First-principles data

Mg2RuH6 (space group Fm-3m) by DFT (r2SCAN) -> density 3.59 g/cm3, ΔE vs. competing phases -94 meV/atom, cohesive energy 3.04 eV atom⁻¹
YAgTe2 (space group P-421m) by r2SCAN+rVV10 -> formation energy from the elements -1.08 eV atom⁻¹